First-principles data

La₃RhIn₂Al₃ (space group P-62m, No. 189); r²SCAN; quadrupole coupling size (Al) 5.07 MHz; highest NQR line (Al) 1.44 MHz
La₂ScPd₄Sb₃ (space group P-4m2, No. 115); r²SCAN; quadrupole coupling size (Sc) 8.54 MHz; highest NQR line (Sc) 1.83 MHz
C₁₀H₂₀N₂NiS₄ (space group P2₁/c, No. 14); r2SCAN+rVV10; quadrupole coupling size (Ni) 64.2 MHz; highest NQR line (Ni) 32.2 MHz
Sr2NiPdIn4 (space group Amm2); r²SCAN; quadrupole coupling size (Pd) 120 MHz; highest NQR line (Pd) 35.8 MHz